r2SCAN run on Nb₅Mo₃ [P4/mmm], +2% equibiaxial strain in (100) finished: density of electronic states g(E) within roughly 0.2 eV on either side of the Fermi level = 0.827 states/eV per atom, ΔE vs. the undeformed cell = 16.77 meV/atom, average of the two in-plane principal stresses (tension taken as positive) = 7.290 GPa
HSE06 run on Hf₃BN₂ [Immm], -2.25% equibiaxial strain in (001) finished: density of electronic states g(E) within roughly 0.2 eV on either side of the Fermi level = 0.182 states/eV per atom, ΔE vs. the undeformed cell = 22.59 meV/atom, average of the two in-plane principal stresses (tension taken as positive) = -13.47 GPa
WC run on CoCu4Sn [F-43m] (remark: not the ground state) finished: density of electronic states g(E) within roughly 0.2 eV on either side of the Fermi level = 0.873 states/eV per atom, spin polarization ratio near the Fermi energy = -40.63 %
r2SCAN run on Cr₄N [Cmmm], pressurized to 7.5 GPa finished: density of electronic states g(E) within roughly 0.2 eV on either side of the Fermi level = 1.040 states/eV per atom
WC run on Li₂ZnAsS₄ [I4̄2m] (remark: doubtful: the average over energy may be far from the value at the Fermi level itself, and can even change the other way) finished: density of electronic states g(E) within roughly 0.2 eV on either side of the Fermi level = 0.374 states/eV per atom
r2SCAN run on HfTe₄ [P4/mcc] finished: density of electronic states g(E) within roughly 0.2 eV on either side of the Fermi level = 0.169 states/eV per atom, arithmetic mean of the Voigt and Reuss shear moduli = 23.74 GPa, modulus of elasticity (Hill average) = 56.41 GPa, elastic stiffness c11 = 76.19 GPa, elastic stiffness c12 = 17.00 GPa, elastic stiffness c13 = 2.09 GPa
SCAN run on RhCu₂In [I4̄m2] finished: density of electronic states g(E) within roughly 0.2 eV on either side of the Fermi level = 0.323 states/eV per atom, average band velocity magnitude at EF = 7.838 10⁵ m/s
HISS+SOC run on SrLaAg₂Ga₂ [P3̄m1] finished: density of electronic states g(E) within roughly 0.2 eV on either side of the Fermi level = 0.605 states/eV per atom
BEEF-vdW run on TiReSSe₃ [P3m1] finished: density of electronic states g(E) within roughly 0.2 eV on either side of the Fermi level = 0.650 states/eV per atom, spin polarization ratio near the Fermi energy = 61.55 %, largest atomic spin magnetic moment = 0.740 μ_B
r²SCAN+rVV10 run on Co₂RuSi₂ [I4/mmm], +2% equibiaxial strain in (001) finished: density of electronic states g(E) within roughly 0.2 eV on either side of the Fermi level = 0.535 states/eV per atom, spin polarization ratio near the Fermi energy = -66.16 %, largest atomic spin magnetic moment = 1.381 μ_B
SG4 run on CaGaSi [Imma] finished: density of electronic states g(E) within roughly 0.2 eV on either side of the Fermi level = 0.352 states/eV per atom
LDA run on Nb [Fddd], +0.75% biaxial strain in the (010) plane finished: density of electronic states g(E) within roughly 0.2 eV on either side of the Fermi level = 1.076 states/eV per atom, average band velocity magnitude at EF = 5.762 10⁵ m/s, ΔE vs. the undeformed cell = 0.892 meV/atom, average of the two in-plane principal stresses (tension taken as positive) = 1.398 GPa